At the optB88-vdW//rev-vdW-DF2 level, the elementary step CC(O)CHC(CF3)O* + * → CHC(CF3)O* + CCO* on Ru(0001) (remark: not checked against measurements) shows a reaction energy at infinite separation of the adsorbed species of -0.43 eV.